First-principles data

We ran vdW-DF-cx on a La_Ba center (next to 5 Ba and 4 Ga) in GaAuBa4 (P4/mmm) (1-in-16 replacement) and found that its D(E) averaged from about 0.4 eV below to about 0.4 eV above EF is 0.897 states/eV per atom.
When GaNb3C2 (P6_3/mmc) is calculated with BEEF-vdW, the D(E) averaged from about 0.4 eV below to about 0.4 eV above EF is 0.315 states/eV per atom.
When a neutral Vac_Sn center (4-fold site) in Sn3Ir4La2Sb (P-4m2) (30-atom supercell) is calculated with GGA-PBEsol, the D(E) averaged from about 0.4 eV below to about 0.4 eV above EF is 0.565 states/eV per atom.
We ran SOGGA11 on V substituting for Ti (6-fold site) in Ti2Ni (Fd-3m) (1 in 16) and found that its D(E) averaged from about 0.4 eV below to about 0.4 eV above EF is 1.567 states/eV per atom.
We ran r²SCAN on Ge3SiC (Cm) and found that its D(E) averaged from about 0.4 eV below to about 0.4 eV above EF is 0.042 states/eV per atom.
When Zr5Sb3Se (P6_3/mcm) is calculated with SOGGA, the D(E) averaged from about 0.4 eV below to about 0.4 eV above EF is 0.571 states/eV per atom.
We ran LDA (VWN) on a neutral Va_Cu center in CuPdV2 (P4/mmm) (32-atom supercell) and found that its D(E) averaged from about 0.4 eV below to about 0.4 eV above EF is 1.081 states/eV per atom.
When a neutral Vac_O center in PtRuBaO6 (P312) (27-atom supercell) is calculated with GGA-PBEsol, the D(E) averaged from about 0.4 eV below to about 0.4 eV above EF is 0.495 states/eV per atom, the spin polarization near the Fermi level is 22.03 %, the M_tot per cell is 4.471 μB and the highest spin magnetic moment among all atomic sites is 1.061 μB.
When a Cr_Cu center in Ti2CuTe4 (I4_1/amd) (1-in-4 replacement) is calculated with r²SCAN, the D(E) averaged from about 0.4 eV below to about 0.4 eV above EF is 0.499 states/eV per atom, the spin polarization near the Fermi level is 80.91 %, the M_tot per cell is 9.088 μB and the highest spin magnetic moment among all atomic sites is 3.842 μB.
We ran DFT-LDA on a Br_S center in La3S4 (I-43d) (1-in-16 replacement) (remark: doubtful: the average over energy may be far from the value at the Fermi level itself, and can even change the other way) and found that its D(E) averaged from about 0.4 eV below to about 0.4 eV above EF is 0.689 states/eV per atom.
We ran r²SCAN on a neutral Rh_Mo center in ordered W0.5Mo0.5Rh (Pmm2) (32-atom supercell) and found that its D(E) averaged from about 0.4 eV below to about 0.4 eV above EF is 0.695 states/eV per atom.
We ran r²SCAN-L on Pd7SeTe8 (P3m1) (closely spaced dopants) and found that its D(E) averaged from about 0.4 eV below to about 0.4 eV above EF is 0.570 states/eV per atom.
We ran r²SCAN on AlIn2N2As (Imm2) and found that its D(E) averaged from about 0.4 eV below to about 0.4 eV above EF is 0.036 states/eV per atom.
We ran WC on Au substituting for Pt in SrCaPtAl (R3m) (7.69% Au) and found that its D(E) averaged from about 0.4 eV below to about 0.4 eV above EF is 0.764 states/eV per atom.
We ran r²SCAN+SOC on a neutral Vac_In center (site 5 of 5) in Sn3GaIn12 (P4/mmm) (32-atom supercell) and found that its D(E) averaged from about 0.4 eV below to about 0.4 eV above EF is 0.478 states/eV per atom.
When ordered CaZn2In0.5Ga1.5 (P-4m2) is calculated with GGA-PBEsol, the D(E) averaged from about 0.4 eV below to about 0.4 eV above EF is 0.337 states/eV per atom.
When Ti4Si3Ge (P2/m) is calculated with r²SCAN, the D(E) averaged from about 0.4 eV below to about 0.4 eV above EF is 0.537 states/eV per atom.
When a Zr_Ca center in Pd6YCa (P4/mmm) (1-in-4 replacement) is calculated with GGA-PBEsol, the D(E) averaged from about 0.4 eV below to about 0.4 eV above EF is 0.731 states/eV per atom.
We ran BEEF-vdW on a Ni_Mn center in L21 AlRh2Mn (1-in-8 replacement) and found that its D(E) averaged from about 0.4 eV below to about 0.4 eV above EF is 0.592 states/eV per atom, its spin polarization near the Fermi level is 58.80 %, its M_tot per cell is 30.99 μB and its highest spin magnetic moment among all atomic sites is 3.489 μB.
When TaNb5Mo6 (Immm) is calculated with HSE, the D(E) averaged from about 0.4 eV below to about 0.4 eV above EF is 0.597 states/eV per atom.
We ran HSE on Ta2Si (I4/mcm) and found that its D(E) averaged from about 0.4 eV below to about 0.4 eV above EF is 0.426 states/eV per atom.
We ran GGA-PBEsol on an Al_Ni center (next to 6 Cu and 6 Ni) in Cu2NiCo (P3m1) (25% Al-doped) and found that its D(E) averaged from about 0.4 eV below to about 0.4 eV above EF is 0.702 states/eV per atom, its spin polarization near the Fermi level is -32.30 %, its M_tot per cell is 7.332 μB and its highest spin magnetic moment among all atomic sites is 1.694 μB.
We ran HSE12s on AlRh2Ti (I4/mmm) and found that its D(E) averaged from about 0.4 eV below to about 0.4 eV above EF is 0.246 states/eV per atom.
When B substituting for S in NbS (P3m1) (1 in 18) is calculated with GGA-PBEsol, the D(E) averaged from about 0.4 eV below to about 0.4 eV above EF is 0.536 states/eV per atom.